DFT results

At the DFT (r2SCAN) level, AlHS2 (Pmn21) shows a heat of formation of -0.82 eV atom⁻¹.
At the hybrid DFT (HSE06) level, monoclinic K2NaBN2 (C2/m) shows a heat of formation of -0.45 eV atom⁻¹.
According to r2SCAN+rVV10, tetragonal TiCuGa2 (P4/mmm) has a heat of formation of -0.42 eV atom⁻¹.
According to DFT (r2SCAN), orthorhombic Tb2Mg3Si3O12 (Iba2) has a heat of formation of -3.31 eV atom⁻¹.
At the DFT (r2SCAN) level, hexagonal SrBeSi (P6_3/mmc) shows a heat of formation of -0.33 eV atom⁻¹.
According to rev-vdW-DF2, trigonal WI6 (tungsten hexaiodide) (P-31m) has a heat of formation of -0.07 eV atom⁻¹.
At the DFT (PBE) level, cubic Na7Cd (Fm-3m) shows a heat of formation of -0.01 eV atom⁻¹.
Measurements on CsI (Pm-3m) find a formation enthalpy of -348 kJ/mol, or -1.8 eV/atom (298 K). At the r2SCAN+rVV10 level, CsCl-type cesium iodide shows a heat of formation of -1.80 eV atom⁻¹.
When Bi2SnTe4 (R-3m) is measured, the formation enthalpy is -0.2524 eV/atom (298 K, EMF). According to vdW-DF-cx, rhombohedral Bi2SnTe4 (R-3m) has a heat of formation of -0.25 eV atom⁻¹.
At the r2SCAN+rVV10 level, hexagonal Th3Pa2Sb4 (P6_3/mcm) shows a heat of formation of -0.83 eV atom⁻¹.
At the r2SCAN+rVV10 level, cubic HgAl2O4 (Fd-3m) shows a heat of formation of -2.43 eV atom⁻¹.
Experiment gives SnS (Pnma) a formation enthalpy of -0.518 eV/atom (298 K). At the optB86b-vdW level, alpha-SnS (Pnma) shows a heat of formation of -0.54 eV atom⁻¹.
In the lab, WO2Br2 (phase not stated) shows a formation enthalpy of -710.4 kJ/mol (single crystal). According to HSE06+D3, monoclinic WO2Br2 (tungsten dibromide dioxide) (Cc) has a heat of formation of -1.37 eV atom⁻¹.
At the DFT (r2SCAN) level, tetragonal AgCu2S2 (P-42_1m) shows a heat of formation of -0.19 eV atom⁻¹.
At the DFT (r2SCAN) level, rhombohedral VCrB4 (R-3m) shows a heat of formation of -0.55 eV atom⁻¹.
At the DFT (r2SCAN) level, triclinic CaZn(SeCN)4 (P-1) shows a heat of formation of -0.07 eV atom⁻¹.
According to DFT (r2SCAN), monoclinic Ti2O3S (Cm) has a heat of formation of -2.84 eV atom⁻¹.
According to DFT (r2SCAN), ilmenite-type zinc metagermanate has a heat of formation of -1.76 eV atom⁻¹.
According to DFT (r2SCAN), K2MoGe2 (R-3) has a heat of formation of 0.18 eV atom⁻¹.
According to hybrid DFT (HSE06), rhombohedral Sr2Cd3O5 (R3m) has a heat of formation of -1.68 eV atom⁻¹.
At the r2SCAN+rVV10 level, CsBr2Cl (Pnma) shows a heat of formation of -1.23 eV atom⁻¹.
At the DFT (r2SCAN) level, LiLaCu2P2 (P-3m1) shows a heat of formation of -0.92 eV atom⁻¹.
Measurements on GaAsO4 (P3121) find a formation enthalpy of -240.6 kcal/mol (298 K). At the DFT (r2SCAN) level, tetragonal GaAsO4 (gallium orthoarsenate) (I-42m) shows a heat of formation of -1.53 eV atom⁻¹.
According to r2SCAN+rVV10, tetragonal Li2Zn2Ga3P5 (I-4m2) has a heat of formation of -0.51 eV atom⁻¹.
Experiment gives CaNb2O6 (Pbcn) a formation enthalpy of -2675.2 kJ/mol (298 K). At the DFT (r2SCAN) level, CaNb2O6 (Pbcn) shows a heat of formation of -3.13 eV atom⁻¹.
In experiments on WO3 (P21/c), the formation enthalpy is -201.45 kcal/mol (298 K, yellow form). According to r2SCAN+rVV10, tetragonal tungsten(VI) oxide (P4/nmm) has a heat of formation of -2.31 eV atom⁻¹.
At the r2SCAN+rVV10 level, ZnSb2 (P42/ncm) shows a heat of formation of 0.07 eV atom⁻¹.
At the DFT (LDA) level, BaCaPt (Pnma) shows a heat of formation of -0.70 eV atom⁻¹.
According to r2SCAN+rVV10, tetragonal Hg2SeS (P-4m2) has a heat of formation of -0.21 eV atom⁻¹.
At the r2SCAN+rVV10 level, tetragonal Ba2IrH5 (I4mm) shows a heat of formation of -0.67 eV atom⁻¹.
According to r2SCAN+rVV10, monoclinic CsICl4 (C2/c) has a heat of formation of -1.10 eV atom⁻¹.
According to DFT (r2SCAN), Li3FeMoO5 (P1) has a heat of formation of -2.10 eV atom⁻¹.